DFT results

Co<sub>2</sub>Si<sub>2</sub>Sm(103) (space group No. 139), nonmagnetic calculation
functional: r2SCAN
electron work function: 3.99 eV

Ba<sub>2</sub>O<sub>6</sub>TaTh(001) (space group No. 87)
functional: r2SCAN
electron work function: 2.12 eV

Al<sub>2</sub>SiTi(111) (space group No. 51)
functional: r2SCAN
electron work function: 4.19 eV

AcCaGe<sub>3</sub>(131) (space group No. 63)
functional: r2SCAN
electron work function: 3.52 eV

Ir<sub>2</sub>Ni<sub>5</sub>Zn(100) (space group No. 123)
functional: r2SCAN
electron work function: 4.66 eV

Ta2Mo16H3Te24 (space group P-1), (101) surface
functional: r2SCAN
electron work function: 5.01 eV

Fe2Ir3 (space group R-3m), (0001) surface
functional: r2SCAN
electron work function: 5.32 eV

MgPd<sub>5</sub>Te(113) (space group No. 123)
functional: PBEsol
electron work function: 4.72 eV

CoFeSi<sub>2</sub>(201) (space group No. 4)
functional: r2SCAN
electron work function: 5.02 eV

Cu<sub>2</sub>GaPd<sub>5</sub>(113) (space group No. 123)
functional: r2SCAN
electron work function: 4.76 eV

CsCl-type HfOs(211)
functional: r2SCAN
electron work function: 3.59 eV

ordered Ta<sub>0.5</sub>Nb<sub>0.5</sub>C(10-10) (space group No. 194)
functional: r2SCAN
electron work function: 3.50 eV